Computed values

compound; case; theory; d_min(Ni–C) [Å]; d_min(Ni–O) [Å]
gaseous Ni(allyl)(hfac)⁺; doublet, rearranged, cation of: (allyl)(hexafluoroacetylacetonato)nickel; ωB97X-D3(BJ); 2.078; 1.936